DFT results

[GGA-PBE] fluorite-type NiSi2: density of states N(E) averaged over approximately E_F ± 0.4 eV = 0.296 states/eV per atom
[DFT-LDA] Cu2STe (P4mm), Sb dopant on a S site, 6.25% Sb-doped: density of states N(E) averaged over approximately E_F ± 0.4 eV = 0.525 states/eV per atom
[WC] Au3CuSn4 (P2/m), Ga dopant on an Au site (site 1 of 3), 8.33% Ga-doped (remark: doubtful: the k-mesh, or the interpolation on it, may be too coarse): density of states N(E) averaged over approximately E_F ± 0.4 eV = 0.357 states/eV per atom
[r²SCAN] Ta2Si (I4/mcm), As substituting for Si, 1 in 8: density of states N(E) averaged over approximately E_F ± 0.4 eV = 0.550 states/eV per atom
[DFT-LDA] Ta3Mo5 (Im-3m): density of states N(E) averaged over approximately E_F ± 0.4 eV = 0.543 states/eV per atom, highest Γ-point phonon frequency of the simulation cell = 254.1 cm-1, ΔH_mix from the Im-3m end members Mo and Ta = -158.6 meV per atom
[r²SCAN] PtPdSi2 (Pmc2_1), Zn dopant on a Pt site, 12.5% Zn-doped: density of states N(E) averaged over approximately E_F ± 0.4 eV = 0.266 states/eV per atom
[GGA-PBEsol] Si7C (P-1), N dopant on a C site, substituted fraction x = 1/4 (remark: doubtful: it relaxed to a cell whose proportions differ from the given one's by over 8%): density of states N(E) averaged over approximately E_F ± 0.4 eV = 0.141 states/eV per atom
[vdW-DF-cx] Ba2SbVO6 (P4/mmm): density of states N(E) averaged over approximately E_F ± 0.4 eV = 0.296 states/eV per atom, degree of spin polarisation around E_F = 76.38 %, highest spin magnetic moment among all atomic sites = 1.250 Bohr magnetons
[GGA-PBEsol] WRuO4 (Cmmm), under -2% of biaxial strain in the (010) plane ({110} on the underlying tetragonal axes): density of states N(E) averaged over approximately E_F ± 0.4 eV = 0.473 states/eV per atom
[r²SCAN] CuAl7 (P2/m): density of states N(E) averaged over approximately E_F ± 0.4 eV = 0.363 states/eV per atom
[DFT-LDA] Ti4VCrC4 (C2/m), neutral Ti monovacancy (site 1 of 2), 30-atom supercell: density of states N(E) averaged over approximately E_F ± 0.4 eV = 0.553 states/eV per atom
[r2SCAN+rVV10] Zr2CS MAX phase, neutral C monovacancy, 32-atom supercell: density of states N(E) averaged over approximately E_F ± 0.4 eV = 0.320 states/eV per atom
[DFT-LDA] Nb4C2PS (P-6m2), neutral S vacancy, under +2.4% of biaxial strain in the (0001) plane, 32-atom cell: density of states N(E) averaged over approximately E_F ± 0.4 eV = 0.405 states/eV per atom
[PBE+D3(BJ)] NbMoSe2S2 (P3m1), neutral S vacancy (next to 3 Nb), 24-atom cell: density of states N(E) averaged over approximately E_F ± 0.4 eV = 0.305 states/eV per atom
[GGA-PBE] LuTe (P6_3/mmc), I dopant on a Te site, 25% I-doped: density of states N(E) averaged over approximately E_F ± 0.4 eV = 0.611 states/eV per atom
[TPSS] SrCa3Pb12 (Im-3m) (remark: doubtful): density of states N(E) averaged over approximately E_F ± 0.4 eV = 0.507 states/eV per atom
[WC] La2MgIn9 (P-3m1), neutral La interstitial, 36-atom cell: density of states N(E) averaged over approximately E_F ± 0.4 eV = 0.509 states/eV per atom
[DFT-LDA] InGa (Pm-3m) (remark: doubtful): density of states N(E) averaged over approximately E_F ± 0.4 eV = 0.473 states/eV per atom
[r2SCAN+D3(BJ)] W2Mo2SeTe7 (Pm): density of states N(E) averaged over approximately E_F ± 0.4 eV = 0.246 states/eV per atom
[GGA-PBEsol] Ta2NbVN4 (P3m1): density of states N(E) averaged over approximately E_F ± 0.4 eV = 0.283 states/eV per atom
[r²SCAN] PtPd3Ge4 (Pm), neutral H in an interstitial position, 32-atom supercell: density of states N(E) averaged over approximately E_F ± 0.4 eV = 0.285 states/eV per atom
[PW91] AlBP2 (C2/m): density of states N(E) averaged over approximately E_F ± 0.4 eV = 0.083 states/eV per atom
[PW91] Nb6AlIr (Pm-3): density of states N(E) averaged over approximately E_F ± 0.4 eV = 0.935 states/eV per atom, Hill shear modulus = 87.17 GPa, Hill-averaged Young's modulus = 227.2 GPa, highest Γ-point phonon frequency of the simulation cell = 289.1 cm-1, mixing energy relative to Nb3Ir and Nb3Al in the Pm-3n structure = -28.48 meV per atom, ν_VRH = 0.303
[r²SCAN] Ta3Se4 (C2/m): density of states N(E) averaged over approximately E_F ± 0.4 eV = 0.444 states/eV per atom
[r2SCAN+rVV10] alpha-SnO (P4/nmm), Ga substituting for Sn, 1 in 16: density of states N(E) averaged over approximately E_F ± 0.4 eV = 0.085 states/eV per atom
[r²SCAN] HfMoN2 (P3m1): density of states N(E) averaged over approximately E_F ± 0.4 eV = 0.517 states/eV per atom
[r²SCAN] TaCuAl (Amm2): density of states N(E) averaged over approximately E_F ± 0.4 eV = 0.523 states/eV per atom
[LAK] Hf2Zr2TiN5 (Immm): density of states N(E) averaged over approximately E_F ± 0.4 eV = 0.333 states/eV per atom
[DFT-LDA] WSnTe2Se2 (P-1): density of states N(E) averaged over approximately E_F ± 0.4 eV = 0.510 states/eV per atom
[vdW-DF-cx] breithauptite (NiSb) (P63/mmc): density of states N(E) averaged over approximately E_F ± 0.4 eV = 0.536 states/eV per atom
[r²SCAN] Sc5Ta5Ge6 (Pm), neutral Ta vacancy (site 1 of 4), 32-atom cell: density of states N(E) averaged over approximately E_F ± 0.4 eV = 0.565 states/eV per atom
[GGA-PBE] FeS, Au dopant on a Fe site in a sheet, 12.5% Au-doped: density of states N(E) averaged over approximately E_F ± 0.4 eV = 0.548 states/eV per atom